tetragonal CdK2GeSe4 [I-42m, tetragonal] / HSE / cell length a 8.127 Å / cell parameter along the c axis 6.873 Å / volumetric mass density 4.236 g/cc / average nearest-neighbor distance 2.670 Å / average distance from Se to its 2 nearest neighbors 2.538 Å
monoclinic strontium vanadium oxide (SrV2O5) [P2_1/m, monoclinic], Na_Sr center, site fraction 1/4 / PBEsol+DMFT / long-time d-shell moment in the paramagnet (maximum over sites) 0.993 Bohr magnetons / max. instantaneous d moment 1.586 Bohr magnetons